Calculated properties

crystal; space group; theory; remark; ΔEf [eV atom⁻¹]
ScAlN2; R-3m; AM05; -; -1.78
cubic Laves phase Au2Bi; -; TPSS; doubtful: it includes the strain energy of another functional's geometry; -0.07
magnesium hafnate; No. 161; r2SCAN+rVV10; -; -3.49
Sc2Al3In3O12; No. 146; MACE-MPA-0 (machine-learned potential); -; -2.68